DFT results

Formula & Space group & Case & Method & Remark & Result \\
\hline
fourth intermediate in the aqueous cleavage of the Si-N bond of Si(NH2)F2-N(SiH3)2 (a cluster model of silicon nitride) by water (helped by H3PO4) & - & 3 further explicit waters, etchant at 1 mol/L, associative path; at this point: adduct & ωB97M-V/SMD//B3LYP-D4 & - & Wiberg index of the scissile Si–N bond to the leaving group 0.78; IAO charge on the central Si atom 1.90 e; leaving N atom charge (IAO) -1.32 e; WBI(Si–O, new bond) 0.69 \\
gaseous SeH(OMe)⁻ & - & doublet, anion of: hydrido(methoxo)selenium & ωB97X-D3(BJ) & - & ZPE correction 1.247 eV; lowest harmonic vibrational wavenumber 71 cm^-1; highest harmonic vibrational frequency 2900 cm^-1 \\
InP3 & R-3m & - & r²SCAN & - & a (hexagonal axes) 7.485 Å; cell dimension c referred to hexagonal axes 10.084 Å \\
C2H4 dissociation (C2H4* → 2 CH2*) on the Si termination of IrSi(011) (b < a < c setting) & - & - & RPBE//rev-vdW-DF2 & - & activation barrier relative to the adsorbed reactant 1.54 eV; transition-state energy relative to the gas-phase reactant 1.07 eV \\
ZrSi2 & Cmcm & substitutional aluminum impurity at the zirconium site (AlZr) & r2SCAN + defect scattering theory & not checked against measurements & orientationally averaged specific residual resistivity (dilute limit) 40.1 μΩ cm per at.%; dilute-limit defect resistivity per at.% for current along a 31.0 μΩ cm per at.%; specific residual resistivity along the b axis (dilute limit) 66.9 μΩ cm per at.%; specific residual resistivity along the c axis (dilute limit) 22.3 μΩ cm per at.% \\
ScAl & Pm-3m & interstitial Sc, having pushed one Al off its site & r2SCAN + defect scattering theory & not checked against measurements; may not be converged with the cell's size; less reliable, as a host atom has left its site; may depend on the cell's size; it's magnetic in only some functionals & residual resistivity increase per at.% of defects, dilute limit 35.6 μΩ cm per at.% \\
zincblende AlAs & F-43m & substitutional molybdenum impurity at the aluminum site (MoAl), charge state +1, 2 unpaired electrons, free-carrier scattering neglected, defect concentration 1 × 10²⁰ cm⁻³ & PBEsol (partly with r2SCAN force constants) + T-matrix and Boltzmann transport & the same calculation in r2SCAN missed its lab check on dopants that give free carriers; leaves out scattering by the defect's spin or reorientation & phonon thermal conductivity at 300 K with the defect's mass mismatch but unchanged force constants 40.7 W/(m·K) \\
Ge–Si oxidation by H2O2(aq) in SiGe modeled as the GeH(OH)2-SiH3 cluster & - & stepwise oxidation mechanism, 3 additional explicit waters, etchant concentration 1 mol/L & LC-ωPBE-D3(BJ)/SMD//B3LYP-D4 & this method missed its lab check; in ωB97M-V/SMD it lies below a neighboring minimum, so is no barrier from that side & free energy of activation from the separated reactants to the first transition state at 25 °C (Si–O bond formation with 2 hydrogen transfers) 81.9 kJ mol⁻¹ \\
the gas-phase reaction Bi(OMe)3 → Bi(OMe)2 + OMe & - & - & PBE0-D3(BJ) & not checked against measurements & BDE at 298 K 255.8 kJ mol⁻¹; reaction entropy change at 298 K, 1 bar 183 J/(mol K) \\
amorphous In-Ga-Zn oxide (In:Ga:Zn = 1:3:2) & - & O atom (bonded to 2 Ga and 1 Zn; 3.53 Å from the defect) at interstitial H (charge -1; as a hydroxyl; nearest metals Zn at 2.4 Å, In at 2.7 Å, In at 2.8 Å, Ga at 2.8 Å and Ga at 3.0 Å) & HSE06 on r2SCAN geometries & such values missed their lab check; a learned potential made the glass; it may ionize in a larger cell; metals trap two of the electrons, and in HSE06 such forms are almost never as stable as charge +1; the sign means little, as η is near 1 & ¹⁷O quadrupolar coupling constant C_Q 4.36 MHz \\
bare RuAl(110) & - & surface Al atom (bonded to 6 Ru and 4 Al, and to Cl and P of the adsorbate; level with the adsorbate-free surface's top heavy atom; one of 2 alike) beside reacted PCl3 (split into P (on Al and Ru) and 3 × Cl (on Al and Ru)), coverage 1.00 per nm² & r2SCAN+rVV10 & other products may be lower & shortest Al–Ru bond length 2.50 Å; longest Al–Ru bond 2.65 Å; lower end of the Al–Al bond-length range 2.91 Å; longest Al–Al bond length 2.99 Å; surface–adsorbate Al–Cl bond length 2.36 Å; surface–adsorbate Al–P bond length 2.66 Å \\
a-In2O3 with interstitial H & - & two H–In bonds (1.91 Å, 1.98 Å), first O neighbour of H at 2.51 Å, defect in the -1 charge state & r²SCAN & a learned potential made the glass; this method's wavenumbers just missed their lab check & ω_max of H (harmonic) 1299 cm^-1; H Bader charge -0.46 e \\